We ran r²SCAN with HSE06's shift on non-crystalline SnO2-Al2O3-In2O3-Ga2O3 (molar ratio 62.1:17.9:12.4:7.6) (remark: a learned potential made the glass) and found that its n(633 nm) is 1.963. We ran r²SCAN with HSE06's shift on non-crystalline ZnO-In2O3-SnO2 (31.3 mol% SnO2 and 20.5 mol% In2O3, balance ZnO) (remark: a learned potential made the glass) and found that its n(633 nm) is 2.101. We ran r²SCAN with HSE06's shift on non-crystalline In2O3-SnO2-ZnO-ZrO2 (molar ratio 19:33.3:23.8:23.8) (remark: a learned potential made the glass) and found that its n(633 nm) is 2.088. We ran r²SCAN with HSE06's shift on amorphous In31Sn29Zn21Hf19 oxide (remark: a learned potential made the glass) and found that its n(633 nm) is 2.068.